Simulation summary

Task: estimate the PBEsol+D3(BJ) result for CuAgTlAlS4 in I-4 (remark: doubtful: it includes the strain energy of another functional's geometry).
Answer: enthalpy of mixing ΔH_mix from the I-4 end members Ag2TlAlS4 and Cu2TlAlS4 -4.098 meV/atom